Calculated properties

HSE03 predicts that Co substituting for Pt (site 5 of 6) in Pt6Pd4Si5 in C2 (1 in 12) has a DOS within ~0.4 eV of EF of 0.285 states/eV per atom.